Calculated properties

We ran transition-state theory on r2SCAN+rVV10 on the etch step (*O)SiF3 + HBr(g) → *OH + SiBrF3(g) (HBr breaking the last Si-O back bond; once the site has reacted with 2 HF) on α-cristobalite SiO2(101) with 4.9 single silanols per nm² (1.63 nm² cell) (remark: this method missed its lab check on barriers; a higher saddle may lie on the way; the saddle covers only a later part of the step) and found that its log10 of the rate constant of crossing the barrier in s⁻¹ (from the adsorbed state, 25 °C) is -10.1, its log10 of the rate constant of crossing the barrier in s⁻¹ (from the adsorbed state, 250 °C) is -0.2 and its log10 of the rate constant of crossing the barrier in s⁻¹ (from the adsorbed state, 600 °C) is 5.2. We ran transition-state theory on r2SCAN+rVV10 on the etch step (*Si)(*SiH)SiI2 → the surface without it + SiI2(g) (SiI2 leaving; once the site has reacted with 1 HI) on H-Si(110) surface with each top Si atom singly terminated (1.25 nm² cell) (remark: this method missed its lab check on barriers) and found that its log10 of the rate constant of crossing the barrier in s⁻¹ (25 °C) is -6.5, its log10 of the rate constant of crossing the barrier in s⁻¹ (250 °C) is 2.3 and its log10 of the rate constant of crossing the barrier in s⁻¹ (600 °C) is 7.0. When the reaction CH3* + H* → CH4(g) (recombinative desorption) at an adatom and the nearest rest atom (Ge-CH3 and Ge-H) on otherwise clean 2×2 adatom reconstruction of Ge(111) (1.66 nm² cell) is calculated with transition-state theory on r2SCAN+rVV10 (remark: this method missed its lab check on barriers), the log10 of the rate constant of crossing the barrier in s⁻¹ (300 °C) is -6.4, the log10 of the rate constant of crossing the barrier in s⁻¹ (400 °C) is -3.5 and the log10 of the rate constant of crossing the barrier in s⁻¹ (500 °C) is -1.3. When the reaction Ga(C2H5)3(g) → Ga(C2H5)2* + C2H5* (dissociative adsorption; Ga(C2H5)2 goes to the Sb atom and C2H5 to the Ga atom) at two bonded surface atoms (bare Ga and bare Sb) on clean GaSb(110) (1.58 nm² cell) is calculated with transition-state theory on rev-vdW-DF2//r2SCAN+rVV10 (remark: r2SCAN+rVV10 missed its lab check on barriers), the log10 of the rate constant of crossing the barrier in s⁻¹ (from the adsorbed state, 400 °C) is 9.1, the log10 of the rate constant of crossing the barrier in s⁻¹ (from the adsorbed state, 550 °C) is 9.6 and the log10 of the rate constant of crossing the barrier in s⁻¹ (from the adsorbed state, 700 °C) is 10.0. When the etch step (*N)3SiF + Cl(g) → (*N)2SiClF + *N• (Cl• breaking the Si-N back bond, from the Si side) on amorphous Si3N4 with 4.3 F and 4.3 NH per nm² (at a site with one Si that starts bonded to F at 1.58, N at 1.73, N at 1.77 and N at 1.80 Å, whose 1.80 Å bond breaks, 1.16 nm² cell) is calculated with transition-state theory on rev-vdW-DF2//r2SCAN+rVV10 (remark: r2SCAN+rVV10 missed its lab check on barriers; a barrierless path may exist; a lower path may exist; for an etchant aimed at that atom, though a free one may go elsewhere; its edge-sharing tetrahedra may be unusually reactive; one patch of a glass that a learned potential made; one site of one small amorphous model; semilocal DFT tends to lower or remove radicals' barriers; the surface is metastable, as it has a lower form), the log10 of the rate constant of crossing the barrier in s⁻¹ (from the adsorbed state, 25 °C) is 7.4, the log10 of the rate constant of crossing the barrier in s⁻¹ (from the adsorbed state, 250 °C) is 9.8 and the log10 of the rate constant of crossing the barrier in s⁻¹ (from the adsorbed state, 600 °C) is 11.1. When the reaction O-H* + O-ZrBr3* → (O)2ZrBr2* + HBr (later ligand exchange; following O-H* + ZrBr4 → O-ZrBr3* + HBr; the grafted Zr is bonded to two O and one OH of the surface) on hydroxylated (-111) surface of monoclinic ZrO2, bearing 4.5 bridging OH groups per square nanometre (1.33 nm² cell) is calculated with transition-state theory on rev-vdW-DF2//r2SCAN+rVV10 (remark: r2SCAN+rVV10 missed its lab check on barriers; may be largely strain; the products lie above the transition state; the saddle may be that of another motion), the log10 of the rate constant of crossing the barrier in s⁻¹ (from an intermediate, 100 °C) is -9.9, the log10 of the rate constant of crossing the barrier in s⁻¹ (from an intermediate, 200 °C) is -5.0, the log10 of the rate constant of crossing the barrier in s⁻¹ (from an intermediate, 300 °C) is -1.8 and the log10 of the rate constant of crossing the barrier in s⁻¹ (from an intermediate, 400 °C) is 0.5. When the reaction O-H* + HfCp(NMe2)3 → O-Hf(C5H5)(NMe2)2* + HNMe2 (first ligand exchange) on hydroxylated hexagonal La2O3(0001), with 10.0 OH per nm² (1.20 nm² cell) is calculated with transition-state theory on r2SCAN+rVV10 (remark: this method missed its lab check on barriers), the log10 of the rate constant of crossing the barrier in s⁻¹ (from the adsorbed state, 100 °C) is 10.4, the log10 of the rate constant of crossing the barrier in s⁻¹ (from the adsorbed state, 200 °C) is 11.0, the log10 of the rate constant of crossing the barrier in s⁻¹ (from the adsorbed state, 300 °C) is 11.4 and the log10 of the rate constant of crossing the barrier in s⁻¹ (from the adsorbed state, 400 °C) is 11.7. We ran transition-state theory on rev-vdW-DF2//r2SCAN+rVV10 on the reaction MoCl4* → MoCl3* + Cl* (further dissociation; following MoCl5 → MoCl4* + Cl*; the grafted Mo is bonded to three Rh of the surface) on pristine Rh(111) surface (0.99 nm² cell) (remark: not checked against measurements; its electronic state is in doubt; r2SCAN+rVV10's magnetism here may be an artefact) and found that its log10 of the rate constant of crossing the barrier in s⁻¹ (100 °C) is 8.9, its log10 of the rate constant of crossing the barrier in s⁻¹ (200 °C) is 9.7, its log10 of the rate constant of crossing the barrier in s⁻¹ (300 °C) is 10.2 and its log10 of the rate constant of crossing the barrier in s⁻¹ (400 °C) is 10.6. When the reaction O-Al(iBu)2* + H2O → O-Al(iBu)(OH)* + isobutane (co-reactant's ligand exchange; following O-H* + Al(iBu)3 → O-Al(iBu)2* + isobutane; the grafted Al is bonded to one O and one OH of the surface) on α-Al2O3(0001) bearing 15.3 bridging OH per nm² (hydroxylated) (1.37 nm² cell) is calculated with transition-state theory on r2SCAN+rVV10 (remark: this method missed its lab check on barriers), the log10 of the rate constant of crossing the barrier in s⁻¹ (from the adsorbed state, 300 °C) is 5.9 and the log10 of the rate constant of crossing the barrier in s⁻¹ (from the adsorbed state, 400 °C) is 6.8. We ran transition-state theory on r2SCAN+rVV10 on the reaction GaCl3(g) → GaCl2* + Cl* (dissociative adsorption; GaCl2 goes to the N atom and Cl to the Al atom) at two top atoms that face each other across a trough (bare Al and bare N) on adsorbate-free AlN(10-10) (1.23 nm² cell) (remark: this method missed its lab check on barriers; other bonds change too) and found that its log10 of the rate constant of crossing the barrier in s⁻¹ (from the adsorbed state, 1100 °C) is 11.8, its log10 of the rate constant of crossing the barrier in s⁻¹ (from the adsorbed state, 1350 °C) is 12.0 and its log10 of the rate constant of crossing the barrier in s⁻¹ (from the adsorbed state, 1600 °C) is 12.1. When the reaction C2H5* + H* → C2H6(g) (recombinative desorption) at two bonded surface atoms (Ga-C2H5 and As-H) on otherwise clean 2×2-reconstructed GaAs(111)A (1.66 nm² cell) is calculated with transition-state theory on HSE06-D3(BJ)//r2SCAN+rVV10 (remark: r2SCAN+rVV10 missed its lab check on barriers; a higher saddle may lie on the way), the log10 of the rate constant of crossing the barrier in s⁻¹ (400 °C) is 2.4, the log10 of the rate constant of crossing the barrier in s⁻¹ (550 °C) is 4.3 and the log10 of the rate constant of crossing the barrier in s⁻¹ (700 °C) is 5.7. We ran transition-state theory on HSE06-D3(BJ)//r2SCAN+rVV10 on the reaction O-H* + Ge2H6 → O-GeH3* + GeH4 (first ligand exchange; GeH3 = germyl) on hydroxylated monoclinic-phase HfO2(-111) at 2.3 terminal plus 2.3 bridging OH per nm² (1.31 nm² cell) (remark: r2SCAN+rVV10 missed its lab check on barriers) and found that its log10 of the rate constant of crossing the barrier in s⁻¹ (from the adsorbed state, 300 °C) is 2.0 and its log10 of the rate constant of crossing the barrier in s⁻¹ (from the adsorbed state, 400 °C) is 3.4. When the reaction SiH2* → SiH* + H* (further dissociation; following SiH4 → SiH3* + H* and then SiH3* → SiH2* + H*; the grafted Si is bonded to three Cu of the surface) on bare Cu(111) (0.88 nm² cell) is calculated with transition-state theory on r2SCAN+rVV10 (remark: not checked against measurements), the log10 of the rate constant of crossing the barrier in s⁻¹ (100 °C) is 11.3, the log10 of the rate constant of crossing the barrier in s⁻¹ (200 °C) is 11.6, the log10 of the rate constant of crossing the barrier in s⁻¹ (300 °C) is 11.9 and the log10 of the rate constant of crossing the barrier in s⁻¹ (400 °C) is 12.1.